Computed values

Compound  Space group  Case  measured  Method  Remark  Surface energy [J/m²]
monoclinic aluminium niobate (1 1 0) surface  -  10.7 Å film  -  hybrid DFT (HSE06)  -  0.90
FeCo3 (10-10) surface  P-3m1  6.4 Å film  -  MEAM (force field)  -  2.02
Ti4WCo3  P4/mmm  (110) surface, 8.5 Å film  -  DFT (PBEsol)  -  2.31
CaBi2F8 (1 0 1) surface  I4/mmm  10.0 Å film  -  DFT (PBEsol)  -  0.31
vanadium aluminium carbide (V2AlC)  R3m  (11-20) slab, 4.3 Å film  -  DFT (r2SCAN)  -  2.77
Cu2SiS2Se (0 1 0) surface  Imm2  5.5 Å film  -  PET-MAD-S 1.6 (machine-learned potential)  -  0.35
cobalt metal (Co)  Fm-3m  (1 1 0) slab, 3.7 Å film  Co (Fm-3m): mean surface energy = 2.282 J/m² (high temperature, near melting point)  DFT (PBEsol)  -  2.90
Sc3RhCo2 (1 0 1) surface  P4/mmm  5.9 Å film  -  DFT (r2SCAN)  doubtful  2.07
V5Al3 (1 0 0) surface  I-4m2  7.4 Å film  -  HSEsol  doubtful: it includes the strain energy of another functional's geometry  2.63
BaRhO6I (11-20) surface  P312  5.2 Å film  -  DFT (PBEsol)  -  0.65
Ti2CSb (11-20) surface  R-3m  6.4 Å film  -  DFT (PBEsol)  -  1.89
FrYO2 (11-20) surface  P6_3/mmc  7.1 Å film  -  hybrid DFT (HSE06)  -  0.48
TiV4Cr (0 1 0) surface  C2/m  10.4 Å film  -  r2SCAN+rVV10  -  2.74
elemental iron (Fe)  Fm-3m  (1 1 1) slab, 11.8 Å film  Fe (Im-3m): mean surface energy = 2.1 J/m² (generally measured just below the melting point)  rMS-RPBEl  doubtful  2.35
HfZrTa2Si2  I4mm  (100) surface, 3.8 Å film  -  hybrid DFT (HSE06)  doubtful: it includes the strain energy of another functional's geometry  2.62
calcium ruthenium trioxide (CaRuO3)  Pnma  (0 0 1) slab, 7.9 Å film  -  DFT (PBEsol)  doubtful  1.37
CsBi2F7 (1 0 0) surface  Cmmm  3.6 Å film  -  SevenNet-0 (machine-learned potential)  -  0.22
La5In3 (1 0 0) surface  I4/mcm  12.7 Å film  -  DFT (PBEsol)  -  1.02
LaPdBi2 (1 0 1) surface  P4/nmm  8.4 Å film  -  DFT (r2SCAN)  -  0.64
SrRh2Sn2 (1 0 1) surface  I4/mmm  8.2 Å film  -  PET-OMat-S (machine-learned potential)  -  0.95
BaAs3 (0 0 1) surface  P2_1/c  8.5 Å film  -  DFT (r2SCAN)  -  0.53
BaAg2Sb2 (1 1 0) surface  P4/nmm  9.5 Å film  -  DFT (r2SCAN)  -  0.63
TaWMo4Al2 (11-20) surface  R-3m  8.9 Å film  -  DFT (r2SCAN)  -  2.45
Ca2MgO3 (11-20) surface  P-3m1  4.9 Å film  -  DFT (PBEsol)  -  1.74
V2Cr2GaSe8 (1 1 0) surface  Imm2  5.0 Å film  -  r2SCAN+rVV10  doubtful: it includes the strain energy of another functional's geometry  0.46
BaPt3  R-3m  (10-10) surface, 7.9 Å film  -  HSE12s  doubtful: it includes the strain energy of another functional's geometry  1.40
ordered LaTe0.75S0.25 (11-20) surface  R-3m  8.7 Å film  -  DFT (r2SCAN)  -  0.80
Ba6Sr2Pd  Fm-3m  (111) surface, 21.6 Å film  -  SevenNet-l3i5 (machine-learned potential)  -  0.00
RhNi3 (1 0 0) surface  Pmmn  8.2 Å film  -  PET-OMat-S (machine-learned potential)  -  1.91
NbRh  P4/mmm  (101) surface, 11.4 Å film  -  DFT (PBEsol)  doubtful: the cells may differ in a second way, such as a distortion that only some of them made, so their differences needn't come from the stated change  2.45
TiCoAl  Cmcm  (001) surface, 10.0 Å film  -  optB86b-vdW  doubtful: it includes the strain energy of another functional's geometry  2.24
TiCrC  R3m  (11-20) surface, 8.9 Å film  -  MACE-MPA-0 (machine-learned potential)  -  2.61